compound; symmetry; system; functional; remark; result
TaSe2; -; freestanding sheet, +1.5% uniaxial strain along a shortest lattice vector, other dimensions held; PBEsol; -; calculated band-gap energy 0.00 eV
ZnSiN2; R3m; at 10 GPa; r2SCAN; -; "lattice parameter a 3.004 angstrom; unit-cell edge length c 15.31 angstrom; ρ_calc 5.059 g/cc; average nearest-neighbor distance 1.753 angstrom; minimum first-shell distance around Si 1.629 angstrom; maximum distance from Si to its first-shell neighbors 1.629 angstrom"
ordered PbSi0.5Ge0.5N2; P3m1; +2% biaxial strain in the (0001) plane; PBE+D3(BJ); -; "total energy per atom referenced to zero strain 11.12 meV per atom; mean in-plane stress (negative in compression) 5.385 GPa"
Ge3Si3N8; R3; -; PET-OMAD-S (machine-learned potential); -; K0 223 GPa
GeZnO2; Pmma; -; HSE06; -; calculated min. direct gap 0.981 eV
Al6P5As; P-4m2; -; PBEsol; without LO-TO splitting; ω_max(Γ) 472 1/cm
TiVO4; P21/m; -; MACE-MPA-0 (machine-learned potential); -; "GH 24.41 GPa; modulus of elasticity (Hill average) 68.04 GPa; Poisson's ratio νH in the Hill approximation 0.394; vL (polycrystal) 7.243 km/s; polycrystalline transverse sound velocity 3.031 km/s; Debye characteristic temperature from elastic data 397.3 K"
GeTaCSn; Pmm2; -; PBE; -; "DOS near EF (about ±0.2 eV) 0.541 states/eV per atom; average Fermi velocity 4.565 10⁵ m/s"